With r²SCAN, we obtain for LaCuAl3 (100) in I4mm, No. 107 (d_slab = 6.4 Å) (remark: doubtful: it includes the strain energy of another functional's geometry) a surface energy γ of 1.38 J m⁻².
Calculations on Ga2AsBi (11-20) in R3m, No. 160 (d_slab = 6.3 Å) with LDA yield a surface energy γ of 0.56 J m⁻².